First-principles data

When InGaAlN3 in P3m1 is calculated with SCAN (remark: doubtful: it includes the strain energy of another functional's geometry), the E_form is -0.66 eV/atom. We ran TPSS on GeC in R-3m (remark: doubtful: it includes the strain energy of another functional's geometry) and found that its E_form is 0.49 eV/atom. When In2Mn2N3Cl3 in P-6m2, hexagonal is calculated with RPBE (remark: doubtful: it includes the strain energy of another functional's geometry), the E_form is -0.09 eV/atom. We ran PBE+U on Mn4VO8 in C2/m, monoclinic and found that its E_form is -2.08 eV/atom.